Calculated properties

Formula & Symmetry & System & Method & Remark & Electron ⟨v⟩ over the first 50 nm travelled at F = 100 kV/cm and T = 600 K [10⁷ cm/s] & Longitudinal electron mobility (∥ E, Monte Carlo, 600 K) [cm²/(V s)] \\
\hline
Mg3N2 & R-3c & bands: hse06, direction: fastest, kelvin: 600, field: 100, length: 50 & ensemble Monte Carlo (on r2SCAN's valleys corrected by HSE06) & - & 1.55 & 240 \\
triclinic Zn$_{2}$P$_{2}$O$_{7}$ & P-1, No. 2 & bands: hse06, direction: fastest, kelvin: 600, field: 100, length: 50 & ensemble Monte Carlo (on r2SCAN's valleys corrected by HSE06) & with imaginary phonons left out & 0.21 & 22 \\